First-principles data

LAK on r2SCAN geometries predicts that an H atom (neighbours Ga at 1.56 Å (which has 4 O); nearest O at 2.82 and 2.83 Å) at an O vacancy holding one H (charge 0; as H on metal; the missing O was bonded to 2 Ga and 1 Zn; nearest metals Ga at 1.9 Å, Zn at 2.5 Å, Ga at 2.9 Å, Ga at 3.0 Å and In at 3.6 Å) in amorphous form of InGaZnO$_{4}$ (remark: not checked against measurements; a learned potential made the glass; this form is never the stable one in HSE06) has a ¹H a$_{iso}$ of 3.8 MHz, a ¹H hyperfine coupling tensor principal component (smallest in magnitude) of 2.4 MHz, a second-strongest principal hyperfine coupling to the hydrogen-1 nucleus of 2.7 MHz and a ¹H hyperfine coupling tensor principal component (largest in magnitude) of 6.3 MHz.